Task: estimate the r2SCAN+rVV10 result for the neutral point defect Vac_Te in In4Te3 (space group Pnnm, no. 58) (4g site at (0.36, 0.78, 0), under Te-rich conditions).
Answer: net moment change 0.0 μB

Task: estimate the HSE06 hybrid DFT result for the SnSr2SbAs(001) surface (space group P21/m, no. 11) (outermost layer SrSb, subsurface Sn, from the bulk band edges).
Answer: VBM depth below vacuum 3.64 eV

Q: What does r2SCAN meta-GGA give for the half-Heusler BiNiMg(100) surface (space group F-43m, no. 216) (outermost layer a half-occupied layer of Ni, subsurface MgBi)?
A: The work function φ is 4.06 eV.

Task: estimate the HSE06 hybrid DFT result for Al on Hf's site next to La on Zr's site in HfZrO4 (space group Pc) (an ordered alloy) (remark: the host may rearrange around Al_Hf–La_Zr(+1); a lower state of Al_Hf–La_Zr(+1) may be missing; Al_Hf–La_Zr can rearrange into a lower defect; the host may rearrange around Al_Hf(+1); the host may rearrange around La_Zr(+2)).
Answer: complex binding energy (Fermi level at the host's own trapped hole's level, positive if bound) 1.54 eV